Computed values

r2SCAN+U predicts that FeAu2InO6 (space group C2/c) has a d_NN(Au–O) of 1.97 Å, a d_NN(Fe–O) of 2.01 Å and a d_NN(In–O) of 2.16 Å. r2SCAN predicts that Zr3O3N2 (space group Cmcm) has a r²SCAN energy gap without spin-orbit interaction of 3.26 eV. r2SCAN gives Sr2CdIrO6 (space group C2/m) a splitting between the top valence band and the next same-spin band of 0.21 eV. r2SCAN+rVV10 shifted to the HSE06 gap gives LaInGeS4 (space group P2_1) a n_b(589 nm) of 2.66, a principal refractive index at 589 nm (32° from a) of 2.73 and a refractive index at 589 nm at 14° to the c axis of 2.94.